Calculations on TiMnIrGe (F-43m) with DFT (PBEsol) yield a VRH shear modulus G of 107.8 GPa, a polycrystalline Young's modulus (Hill) of 282.0 GPa, an elastic stiffness c11 of 393.4 GPa, an elastic stiffness c12 of 169.0 GPa, an elastic stiffness c44 of 105.0 GPa and a ν (Hill average) of 0.307. Calculations on Cs₃Ag₂Cl₃IBr (I-4m2) with PET-OMat-S (machine-learned potential) yield a V/N of 40.5 Å3/atom. Calculations on PdTeO₃ (P2₁/m) with HSE06 hybrid DFT yield a theoretical max. energy gap near E_F of 2.047 eV and a theoretical E_gap (HOMO-LUMO) of 2.047 eV. Calculations on AuNi₃Sn₃ (010) (Cm) (film 10.0 angstroms in thickness) with r²SCAN+rVV10 (remark: doubtful: it includes the strain energy of another functional's geometry) yield a surface energy per unit area of 1.48 J/m2. With r²SCAN+D3(BJ), we obtain for Ca₂SF₂ (11-20) (P-3m1) (film 9.7 angstroms in thickness) a surface energy per unit area of 0.95 J/m2. With r2SCAN meta-GGA, we obtain for Ga substituting for Sb in Hf2Ti2BiSb (I4mm) (1 in 5) a unit cell dimension a of 3.965 Å, a unit-cell edge length c of 15.67 Å, an average of the 9 shortest interatomic distances from the doping site of 2.768 Å and a per-atom volume change ΔV/V_0 of -0.976 %. Calculations on RhCoAl₂ (Fm-3m) with HSE06 hybrid DFT yield an electronic density of states near the Fermi level (within about 0.4 eV) of 0.221 states/eV per atom. Calculations on the (010) surface of Ni6GaAl5 (Cmmm) (6.1 Å film) with HSE06 hybrid DFT yield a theoretical E_g of 0.00 eV.